DFT results

Formula  Case  Theory  Remark  Mean energy of the Zr d level in the conduction band (above the valence band edge) [eV]  Bottom of the Zr d level in the conduction band (above the valence band edge) [eV]  Top of the Zr d level in the conduction band (above the valence band edge) [eV]  Filling of the Zr d level in the conduction band [%]  Share on Zr of the Zr d level in the conduction band [%]
zirconium-doped α-Ga2O3 (R-3c), 3.12% Ga-site substitution, 1.3×10²¹ cm⁻³  periodically doped with neutral impurities, r2SCAN cell parameters from before doping, excluding SOC  TASK on r²SCAN geometries  not checked against measurements  6.23  6.18  6.35  0.0  75
Zn2SnO4 (P4122) with Zr replacing 25% of the Sn atoms, i.e. 3.1×10²¹ Zr atoms per cm³  periodically doped with neutral impurities, r2SCAN cell parameters from before doping, excluding SOC  HSE06 on r²SCAN geometries  not checked against measurements  6.60  5.97  7.13  0.0  62